First-principles data

Compound, System, Method, Remark, Result
am-InGaZnO4, "O atom (neighbours Zn at 1.91 Å (which has 4 O), Zn at 2.01 Å (5 O), In at 2.18 Å (5 O), In at 2.32 Å (6 O); 1.87 Å from the defect) at an O vacancy holding one H (charge +1; as H on metal; the missing O was bonded to 1 In, 1 Ga and 1 Zn; nearest metals In at 1.9 Å, Ga at 2.3 Å, Zn at 2.4 Å, In at 2.8 Å and In at 3.4 Å)", HSE06 on r²SCAN geometries, such values missed their lab check; a learned potential made the glass, quadrupole coupling C_Q of ¹⁷O 2.37 MHz; field-gradient asymmetry η 0.47
"dehydrated amorphous SiO2 with 1.4 free OH groups per nm² and strained, exposed Si atoms", "reaction HfCl4 → HfCl3* + Cl* at a full inhibitor layer of aniline (bound by aniline → C6H6N* + H*; 1.4 per nm²), less one molecule per cell,, 1.45 nm² cell, gas at 10 Pa", transition-state theory on ωB97M-V//r²SCAN+rVV10, not checked against measurements; one patch of a glass that a learned potential made; the slab has a lower form; with estimated vibrations, Arrhenius activation energy of the reaction from the adsorbed state (250 °C) 0.49 eV; log10 of the rate constant of the reaction from the adsorbed state in s⁻¹ (250 °C) 8.4; log10 of the reverse rate constant in s⁻¹ (250 °C) -10.1; log10 of the reaction probability per collision (250 °C) 0.0